DFT results

WC gives cubic perovskite LaTiO₃ ((001)-plane biaxial strain: +1.2%) a density of states within about 0.2 eV of the Fermi level of 0.403 states/eV per atom, an energy relative to the unstrained cell of 4.004 meV/atom and a mean in-plane stress, positive in tension of 4.446 GPa.
TPSS predicts that WTiO₄ [Cmmm] ((010) plane strained biaxially by +3%, remaining dimensions unchanged) has a density of states within about 0.2 eV of the Fermi level of 0.677 states/eV per atom.
RPBE predicts that AuCu6 [R-3m] (-1.5% uniaxial strain along [0001]) has a density of states within about 0.2 eV of the Fermi level of 0.301 states/eV per atom.
r²SCAN gives ordered In₀.₂₅Al₀.₇₅Sb [Pmm2] a density of states within about 0.2 eV of the Fermi level of 0.576 states/eV per atom.
LDA predicts that Mg4Ni3 [C2/m] (-4.5% biaxial strain in the (001) plane) has a density of states within about 0.2 eV of the Fermi level of 0.604 states/eV per atom.
r²SCAN+rVV10 predicts that Sb₄As₃I₃ [C2/m] ((001)-plane biaxial strain: +2%) has a density of states within about 0.2 eV of the Fermi level of 0.405 states/eV per atom.
r²SCAN gives NbPdGe [P4/nmm] a density of states within about 0.2 eV of the Fermi level of 0.656 states/eV per atom.
GGA-PBEsol gives MgAl [R3̄m] (under uniaxial strain of +0.5% in the [11̄00] direction) a density of states within about 0.2 eV of the Fermi level of 0.413 states/eV per atom, a mean Fermi velocity of 11.82 10⁵ m/s, an energy relative to the unstrained cell of 0.113 meV/atom and a uniaxial stress, positive in tension of 0.393 GPa.
optB88-vdW predicts that AgBa₃N [P6₃/mmc] (remark: doubtful) has a density of states within about 0.2 eV of the Fermi level of 0.737 states/eV per atom.
GGA-PBE gives InGa₂Sb₂As [P3m1] a density of states within about 0.2 eV of the Fermi level of 0.069 states/eV per atom.
GGA-PBE predicts that PtPdSi [F4̄3m] (under uniaxial strain of -3% in the [001] direction) (remark: doubtful) has a density of states within about 0.2 eV of the Fermi level of 1.189 states/eV per atom, a mean Fermi velocity of 3.279 10⁵ m/s, an energy relative to the unstrained cell of -4.775 meV/atom and a uniaxial stress, positive in tension of 19.80 GPa.
GGA-PBE gives FeCo2CSn [P4/mmm] (-0.75% biaxial strain in the (001) plane) (remark: doubtful) a density of states within about 0.2 eV of the Fermi level of 0.609 states/eV per atom.
GGA-PBE gives MoRu₃ [P6₃/mmc] ((0001) plane strained biaxially by +3%, remaining dimensions unchanged) a density of states within about 0.2 eV of the Fermi level of 1.060 states/eV per atom, an energy relative to the unstrained cell of 50.95 meV/atom and a mean in-plane stress, positive in tension of 17.38 GPa.
revPBE+D3(BJ) predicts that Ag [Fm3̄m] (under uniaxial strain of +1% in the [001] direction) has a density of states within about 0.2 eV of the Fermi level of 0.257 states/eV per atom, a mean Fermi velocity of 14.48 10⁵ m/s, an energy relative to the unstrained cell of 0.051 meV/atom and a uniaxial stress, positive in tension of 0.409 GPa.
LDA predicts that Mn₂Rh₃Ni₃ [P4̄m2] has a density of states within about 0.2 eV of the Fermi level of 1.207 states/eV per atom, a spin polarisation near the Fermi level of 35.82 % and a largest spin moment on one atom of 2.671 μB.
GGA-PBEsol predicts that ZnTiO₃ [Pm3̄m] (remark: doubtful) has a density of states within about 0.2 eV of the Fermi level of 0.101 states/eV per atom.
PBE+D3(BJ) gives TaAsBr [P6̄m2] a density of states within about 0.2 eV of the Fermi level of 0.543 states/eV per atom.
PW91 gives Zr₂Si [I4/mcm] a density of states within about 0.2 eV of the Fermi level of 0.537 states/eV per atom.
GGA-PBEsol predicts that CoCuSn₈ [C222] (cell parameters taken from CoAuSn₈) has a density of states within about 0.2 eV of the Fermi level of 0.448 states/eV per atom.
r²SCAN predicts that Pt₂P [Fm3̄m] has a density of states within about 0.2 eV of the Fermi level of 0.878 states/eV per atom and a mean Fermi velocity of 4.276 10⁵ m/s.
TPSS gives NiCu₇ [Cmmm] (under an applied pressure of 16 GPa) a density of states within about 0.2 eV of the Fermi level of 0.351 states/eV per atom.
TPSS gives SnSi₄C₃Ge₂ [R3m] a density of states within about 0.2 eV of the Fermi level of 0.192 states/eV per atom.
WC gives BaLaFe₂O₆ [Fm3̄m] (under uniaxial strain of -2% in the [111] direction) a density of states within about 0.2 eV of the Fermi level of 0.315 states/eV per atom, a spin polarisation near the Fermi level of -42.79 % and a largest spin moment on one atom of 2.856 μB.
revPBE gives beta-MoB [Cmcm] a density of states within about 0.2 eV of the Fermi level of 0.451 states/eV per atom and a mean Fermi velocity of 5.725 10⁵ m/s.
GGA-PBEsol gives A15 Mo₃Ir ((001)-plane biaxial strain: +2.4%) a density of states within about 0.2 eV of the Fermi level of 1.227 states/eV per atom, an energy relative to the unstrained cell of 30.86 meV/atom and a mean in-plane stress, positive in tension of 13.00 GPa.
GGA-PBE predicts that Mn₄P [Pm3̄m] (remark: not the ground state) has a density of states within about 0.2 eV of the Fermi level of 0.845 states/eV per atom, a spin polarisation near the Fermi level of -6.17 %, a shear modulus (Hill average) of 32.77 GPa, a Young's modulus (Hill average) of 86.02 GPa, an elastic constant C11 of 182.9 GPa and an elastic constant C12 of 23.12 GPa.
GGA-PBEsol predicts that VO₂ [I4₁/amd] has a density of states within about 0.2 eV of the Fermi level of 0.626 states/eV per atom and a spin polarisation near the Fermi level of 94.71 %.
r²SCAN predicts that InSb [P4/mmm] (initial structure: P4/mmm) has a density of states within about 0.2 eV of the Fermi level of 0.502 states/eV per atom and a mean Fermi velocity of 10.09 10⁵ m/s.
rev-vdW-DF2 gives PbGeCSe [P3m1] (cell parameters taken from PbSnCSe) (remark: doubtful) a density of states within about 0.2 eV of the Fermi level of 0.112 states/eV per atom.
GGA-PBEsol gives PbRuPAs [P3m1] a density of states within about 0.2 eV of the Fermi level of 0.549 states/eV per atom and a mean Fermi velocity of 5.212 10⁵ m/s.
SCAN gives PbSi₃CGe₃ [R3m] (under an applied pressure of 6 GPa) a density of states within about 0.2 eV of the Fermi level of 0.136 states/eV per atom.
PBEsol+SOC gives SiPb [I4̄m2] a density of states within about 0.2 eV of the Fermi level of 0.486 states/eV per atom and a mean Fermi velocity of 11.29 10⁵ m/s.